First-principles data

Task: estimate the HSE06 on r2SCAN geometries result for a Zn atom (bonded to 4 O; 3.80 Å from the defect) at an O vacancy (charge 0; the missing O was bonded to 2 Ga and 1 Zn; nearest metals Ga at 1.6 Å, Ga at 1.6 Å, Zn at 2.0 Å, Zn at 3.8 Å and In at 3.8 Å) in amorphous-phase InGaZnO4 (remark: such values missed their lab check; a learned potential made the glass).
Answer: ⁶⁷Zn quadrupole coupling constant (C_Q) -25.3 MHz